We ran DFT (PBEsol) on a (110)-oriented slab of La-Au compound LaAu (thickness ~10 Å, Sc replacing the outermost La atoms) and found that its D(E) averaged from about 0.2 eV below to about 0.2 eV above E_F is 0.927 states/eV per atom.
We ran HSE06@PBE on Al₃P₂As in P3m1, No. 156 and found that its calculated band-gap energy is 2.03 eV.
We ran r2SCAN+rVV10 on a neutral O vacancy (site 1 of 2) in CdZnSiO4 in I212121 (28-atom cell, from the pure elements) (remark: doubtful: it includes the strain energy of another functional's geometry) and found that its defect formation energy is 4.92 eV.
When NbSSe in P6₃mc, No. 186 is calculated with PBE+D3(BJ), the a is 3.358 Å, the lattice parameter c is 12.28 Å, the density is 5.651 g/cc, the average nearest-neighbor distance is 2.505 Å and the avg. interlayer spacing is 6.138 Å.
When a (10-10)-oriented wurtzite CdTe surface in P6₃mc, No. 186 (t_film = 12.1 Å) is calculated with HSE06@PBE, the electron affinity (EA) is 3.92 eV. When CdTe (zinc blende, F-43m) is measured, the electron affinity is 4.28 eV (300 K).
We ran r2SCAN meta-GGA on the (110) face of ThGe₂ (thorium germanide) in I4₁/amd, No. 141 (t_film = 7.1 Å) and found that its average nearest-neighbor distance is 2.730 Å, its geometric slab thickness excluding atomic radii is 6.050 Å and its shortest interatomic distance d_min is 2.512 Å.
We ran DFT (PBE) on the (001) surface of Ni3Al4 in C2/m (13.6 Å film) and found that its electron work function is 4.38 eV.
We ran DFT (PBE) on a 2D slab of SnGeCr₂Te₆ (remark: doubtful) and found that its ionization energy is 5.02 eV.
When a (10-10)-oriented TaGeC₂ surface in P6₃mc, No. 186 (t_film = 5.6 Å) is calculated with DFT (PBE) (remark: doubtful), the electron work function is 4.71 eV.
When the (010) face of MgCdZn₂O₄ (magnesium cadmium zinc oxide) in Cm, No. 8 (t_film = 8.3 Å) is calculated with DFT (PBEsol), the average nearest-neighbor distance is 1.954 Å, the geometric slab thickness excluding atomic radii is 7.018 Å and the shortest interatomic distance d_min is 1.873 Å.
When HfWN2 in P-6m2 is calculated with DFT (PBE), the a is 2.947 Å and the lattice parameter c is 5.898 Å.
We ran DFT (PBE) on the (11-20) face of ScY₂AlO₆ (scandium yttrium aluminum oxide) in P-6m2, No. 187 (t_film = 7.1 Å) and found that its calculated min. direct gap is 3.211 eV.
When Sb(Te) (site 4 of 8) in WMoTe₄ (tungsten molybdenum telluride) in Pm, No. 6 (sublattice concentration 1/16) is calculated with PET-OMat-S (machine-learned potential) (remark: doubtful: it includes the strain energy of another functional's geometry), the energy of substitution is 0.96 eV.
When V(Cu)⁰ (site 2 of 3) in Pt-Cu compound PtCu₅ in Cmmm, No. 65 (supercell size: 36 atoms) is calculated with r2SCAN meta-GGA, the average outward relaxation of the first-neighbor shell around the defect is -0.022 Å and the largest displacement of a host atom is 0.048 Å.
We ran WC on a (110)-oriented zinc-blende HgS surface (t_film = 12.5 Å) (remark: doubtful: it includes the strain energy of another functional's geometry) and found that its surface energy σ is 0.34 J/m².
When Ag₃NbTeS₃ in R3m, No. 160 is calculated with DFT (PBE), the electron effective mass m* is 1.32 m0.
When the (110) face of Nb-W-Mo compound Nb₂WMo₂ in C2/m, No. 12 (t_film = 4.2 Å) is calculated with DFT (PBE), the electron work function is 4.23 eV.
When sulvanite Cu₃NbSe₄ in P-43m, No. 215 is calculated with DFT (PBE), the electron effective mass m* is 1.10 m0.
We ran DFT (PBEsol) on Sn(Cr) in a sheet of CrOCl (sublattice concentration 1/8) (remark: doubtful) and found that its electron affinity (EA) is 5.00 eV.
We ran DFT (PBEsol) on the (001) surface of SiGe in C2/c (9.6 Å film, hydrogen-capped) and found that its ionization energy is 4.28 eV.
We ran WC on the (010) surface of In3PAsSb in Cm (8.9 Å film) (remark: doubtful: it includes the strain energy of another functional's geometry) and found that its surface energy σ is 0.53 J/m².
When V(O)⁰ (next to 2 Zr) in Pb₂ZrTiO₆ (lead zirconium titanium oxide) in Amm2, No. 38 (supercell size: 30 atoms, reference: pure elements) is calculated with DFT (PBEsol), the defect formation energy is 5.13 eV.
We ran r2SCAN meta-GGA on the (0001) face of Nb₃Te₄ (niobium telluride) in P6₃/m, No. 176 (t_film = 5.5 Å) (remark: doubtful: it includes the strain energy of another functional's geometry) and found that its surface energy σ is 0.69 J/m².
We ran r2SCAN+rVV10 on Br(S) in 2H-WS₂ in P6₃/mmc, No. 194 (1-in-16 doping, with +2.4% equibiaxial strain parallel to (0001)) (remark: doubtful: it includes the strain energy of another functional's geometry) and found that its energy of substitution is 1.94 eV.